Q: What does DFT-r2SCAN give for the (0001) face of ilmenite-type MgMnO3?
A: The ionization potential is 5.61 eV.

Q: What does DFT-r2SCAN give for Nb2Si in Pnma, no. 62?
A: The D_calc is 7.18 g/cm3, the decomposition energy (negative if stable) is 10 meV atom⁻¹, the E_coh is 6.49 eV/atom and the density of states at the Fermi energy is 0.35 per eV per atom.

Task: estimate the DFT-HSE06 result for La4AuCl3 in I4/mmm.
Answer: theoretical E_gap 0.00 eV

Q: What does r2SCAN+rVV10 give for Cu2ZnGeTe2Se2 in C2, no. 5?
A: The shear modulus is 28 GPa and the elastic modulus (E) is 73 GPa.